amorphous InGaZnO4 (cooled at 270 K/ps), H on metal at an O vacancy holding two H (charge 0) by HSE06 on r²SCAN geometries (remark: such values missed their lab check, which had only other elements; a learned potential made the glass; some sites include a lasting rearrangement of the glass) → ²H quadrupole coupling e²qQ/h (C_Q), average magnitude over 16 sites 0.071 MHz, minimum magnitude of the ²H quadrupolar coupling constant C_Q over 16 sites 0.040 MHz, ²H C_Q magnitude (max. of 16 sites) 0.105 MHz, spread (1 s.d.) in the absolute value of the nuclear quadrupole coupling constant C_Q of ²H among 16 sites 0.015 MHz, size of the quadrupole coupling C_Q of ²H (mean over the 4 sites where it's bonded to 1 Ga and 1 Zn) 0.075 MHz, size of the quadrupole coupling C_Q of ²H (mean over the 3 sites where it's bonded to 1 In and 1 Ga) 0.079 MHz